First-principles data

| formula | symmetry | theory | result |
|---|---|---|---|
| Cu2ZnSiTe2Se2 | C2 | r2SCAN+rVV10 | crystallographic density Dx 5.60 g/cm3; ΔE vs. competing phases 42 meV per atom; cohesive energy of the solid 3.47 eV per atom |
| NpNbO4 | C2/c | r2SCAN, with HSE06's ε∞ | static relative permittivity 24.5 |
| Rb2Cd2TeO6 | C2/m | HSE06 | calculated bandgap 3.33 eV |
| perovskite SrUO3 | - | HSE06 | calculated bandgap 2.45 eV |